DFT results

monoclinic HfO2 (P21/c), Sn_Hf-N_O pair, charge +2, at a 3-fold site of O, C1 symmetry, local vibrational mode: the only one, mainly a stretch of O-N by PBEsol at r2SCAN's lattice (remark: its lab check passed, but had no case like this) → harmonic wavenumber 988 cm-1
bare Rh(111), gain peak (mostly the symmetric C-H stretch of CH3 bonded to C) in the infrared difference spectrum (after less before, reacting groups only, field normal to the surface, 20 cm-1 line width) of the step ZnEt2 → ZnEt* + Et*, 1.0 nm² cell by r2SCAN+rVV10 (remark: such values missed their lab check in r2SCAN+rVV10; the product may have lower forms) → harmonic wavenumber 2901 cm-1